DFT results

formula & symmetry & case & theory & formation energy for EF in the middle of the band gap [eV] \\
\hline
Ir3Si5 & P21/c & Ge-on-Si substitution (GeSi), Wyckoff site 4e at 0.45, 0.22, 0.31, growth conditions giving the lowest defect formation energy & r²SCAN with HSE06 band edges & 0.02 \\